With HSE06, we obtain for interstitial H near the interface of SiO2 on relaxed Si0.5Ge0.5(001) (depth 0.3 Å in Si0.5Ge0.5 (interface 1), 2-fold Si coordination for q = +1, 1-fold for q = -1) (remark: one site in one model; a metastable level; this method missed its lab check; includes rebonding) a vertical charge transition level above the Si0.5Ge0.5 VBM (charge 0 → +1) of -0.20 eV, an ionic relaxation energy in charge state +1 after a vertical transition from charge state 0 of 0.96 eV and a ΔQ (+1/0) of 4.5 amu^½ Å.
With r²SCAN with HSE06 band edges, we obtain for substitutional Ce on the Si site (Ce_{Si}) in α-Si3N4 (6c site, 4-fold coordinated by nitrogen, average site–N distance 1.74 Å) (remark: the carriers may be the host's own; a charge may not be stable; a further charge may be stable; not checked against measurements) an upper limit of the stable charge-state range of 2 e.
Calculations on the band of the Al-O stretch of O bonded to three Al and Hf (mixed with the antisymmetric Al-O stretch of O bonded to three Al and Hf; Hf-O stretch of O bonded to three Al and Hf; one mode per cell) at the reacting site after the step HfCl4 → HfCl3* + Cl* on clean α-Al2O3(0001) surface (slab model with a cell area of 1.4 nm²) with rev-vdW-DF2 (remark: other bonds also changed, which the equation doesn't show; the product may have lower forms) yield an average length of the stretching bonds of 1.862 angstrom.
With ωB97M-V/SMD//B3LYP-D4, we obtain for the second intermediate in the aqueous cleavage of the Si-Si bond of Si(OH)3-SiH2F (a cluster model of silicon) by HF2⁻ (3 further explicit waters, etchant at 1 mol/L, associative path; at this point: with the bond broken and a new group on the center) an IAO partial charge of the central Si of 1.98 e, an IAO charge q(Si) of the leaving atom of 0.25 e and a WBI(Si–F, new bond) of 0.61.
With r2SCAN, we obtain for the Be–vacancy pair (V_{C}–Be_{C}) in C (Fd-3m) (spin magnetic moments of 1 and 0 μB in charge states +1 and 0, respectively) (remark: one charge would lose its carrier to a band; such values missed their lab check) a Franck–Condon relaxation energy in charge state +1 after a vertical transition from charge state 0 of 0.11 eV, a Huang–Rhys factor for lattice relaxation after the charge-state change 0 → +1, evaluated in charge state +1 of 1.4, a ħω_eff, charge state q = +1, along the +1/0 configuration coordinate of 79 meV, a Franck–Condon relaxation energy in charge state 0 after a vertical transition from charge state +1 of 0.14 eV, a Huang–Rhys factor for lattice relaxation after the charge-state change +1 → 0, evaluated in charge state 0 of 1.8 and a ħω_eff, charge state q = 0, along the +1/0 configuration coordinate of 81 meV.
Calculations on an In atom (bonded to 6 O; 2.63 Å from the defect) at an O vacancy with one H 3.5 Å away (charge -1; as H on metal; the missing O was bonded to 1 In and 2 Ga; the metals nearest to the vacant site are In at 1.5 Å, Ga at 1.7 Å, In at 2.6 Å, Ga at 2.9 Å and Ga at 3.2 Å) in amorphous mixed oxide of indium, gallium and zinc in the atomic proportions 1:2:1 with HSE06 on r²SCAN geometries (remark: such values missed their lab check, which had only other elements; a learned potential made the glass; metals trap two of the electrons, and in HSE06 such forms are almost never as stable as charge +1; the sign means little, as η is near 1) yield a ¹¹⁵In quadrupole coupling C_Q (eQV_zz/h) of 257 MHz.
With LDA on r²SCAN+rVV10 geometries, we obtain for a wurtzite Al0.67Sc0.33N(0001) capacitor with short-circuited Mo(110) electrodes (8 cation planes thick, ordered alloy with zigzag chains of the rarer cation, bcc Mo strained to fit the film, single domain, with 1/3 F added for each outermost cation at its top interface, polarized toward the top interface) (remark: the same calculation in HSE06 missed its lab check) an electron Schottky barrier height with polarization pointing away from the interface of 0.74 eV, an electron SBH at the interface on the head side of the polarization vector of 1.05 eV, an E_F − E_V at the interface that the polarisation points away from of 2.04 eV and a hole injection barrier at the electrode to which the polarization points of 1.74 eV.
With LDA on r²SCAN+rVV10 geometries, we obtain for a free-standing (-111) film of 6 cation layers cut from monoclinic (P21/c) Hf0.5Zr0.5O2 (Hf and Zr in alternate planes, bare, doped with 2 Nd for Hf and 1 O vacancy per 44 Å² cell, dopants in the outermost cation layer) (remark: not checked against measurements) a solution energy of Nd taking up hexagonal Nd2O3 and giving off monoclinic HfO2 of -0.551 eV per Nd and a change in vacuum-level offset upon doping (face nearer the dopants minus far face) of -1.32 eV.
Calculations on the etch step I(g) → I (on its neighbour Ge), with the surface's Ge-Ge parted (the first reaction of I• near the Ge-Ge back bond of (*Ge)GeI3; once the site has reacted with 2 HI) on Ge(111), with one H on each top Ge atom (1.25 nm² cell) with HSE06-D3(BJ)//r²SCAN+rVV10 (remark: not checked against measurements; its electronic state is in doubt; without the halogen atom's spin-orbit coupling) yield a ΔE from the separated reactants to the product of -1.03 eV.
With r2SCAN, we obtain for F in an interstitial position (F_{i}) in CoSi2 (cobalt silicide) (Fm-3m) (in equilibrium with F2 at 1 bar, compound phases excluded) (remark: not checked against measurements; beyond the dilute limit, so only a formal value) a common logarithm of the equilibrium F-to-host atom ratio in solid solution at 100 °C of 6.5, a common logarithm of the equilibrium F-to-host atom ratio in solid solution at 400 °C of 2.3 and a common logarithm of the equilibrium F-to-host atom ratio in solid solution at 800 °C of 0.5.
With r2SCAN, we obtain for an O atom (neighbours In at 2.05 Å (which has 4 O), In at 2.15 Å (5 O), In at 2.27 Å (5 O); 2.35 Å from the defect) at an O vacancy (charge +2; the missing O was bonded to 2 In and 2 Zn; nearest metals Zn at 2.2 Å, In at 2.5 Å, Zn at 2.6 Å, In at 2.6 Å and Zn at 3.3 Å) in amorphous In-Zn oxide (In:Zn = 1:2) (remark: such values missed their lab check; a learned potential made the glass) an oxygen-17 quadrupolar coupling C_Q of 5.54 MHz and an asymmetry parameter of the nuclear quadrupole interaction of 0.13.
With r2SCAN, we obtain for Sn on Ga's site with added F near the interface of amorphous HfO2 on amorphous InGaZnO4 (2.9 Å into the amorphous InGaZnO4 from interface 1) (remark: one site in one model; its depth differs with its charge; not checked against measurements) a F binding energy relative to interstitial F 5.0 Å into a-InGaZnO4, positive if bound, E_F at the VBM of a-InGaZnO4 of 0.58 eV, a binding energy (positive if bound) relative to interstitial F 5.0 Å into the amorphous InGaZnO4, Fermi level at mid-gap of amorphous InGaZnO4 of 0.58 eV and a F dissociation energy to interstitial F 5.0 Å into a-InGaZnO4, E_F at the CBM of a-InGaZnO4 of 0.58 eV.
With r²SCAN+rVV10, we obtain for HfO2:In (Pca2₁, 6.25% cation-site substitution, 1.56% of O sites vacant for charge balance) ((111) film, biaxial strain ε = -2%, one quasi-random cation arrangement in a Hf30In2O63 cell) a mean polar displacement of the anions from their fluorite sites of 0.275 angstrom.
Calculations on a primary N recoil in GaN (gallium nitride) (P63mc) (wurtzite, coordinated by 4 Ga, 192-atom supercell at 0 K, recoil direction about 3° from [11-20] and 38° from the direction to a bonded neighbor, impact parameter 0.2 Å with the N atom 3.2 Å ahead, single trajectory at a recoil energy of 15.7 eV) with HSE06 on r²SCAN geometries (remark: not checked against measurements) yield a highest potential energy of any trajectory frame, referenced to the ideal crystal of 13.34 eV.
With LAK with a full core hole on r²SCAN geometries, we obtain for an O atom (neighbours Ga at 1.83 Å (which has 4 O), Ga at 1.86 Å (5 O), In at 2.16 Å (6 O)) in amorphous In-Ga oxide (In:Ga = 1:1) (defect-free, quenched sample 6, 1 eV broadening, energy scale calibrated to ZnO's measured peak) (remark: such values missed their lab check; a learned potential made the glass) a X-ray absorption onset E_onset at the O K edge (0.25 Mb criterion) of 532.78 eV, an O K-edge XAS centroid (528–548 eV) of 538.56 eV, an oxygen K-edge absorption peak energy (1st of 2 peaks) of 534.7 eV and an energy of the 2nd of 2 peaks in the O K-edge XANES of 536.6 eV.
Calculations on the gas-phase dissociative ionization e⁻ + NiCl2(tmeda) → NiCl(tmeda)⁺ + Cl + 2 e⁻ (tmeda: tetramethylethylenediamine) with ωB97M-V//ωB97X-D3(BJ) (remark: not checked against measurements) yield a 0 K thermochemical threshold energy of 9.75 eV.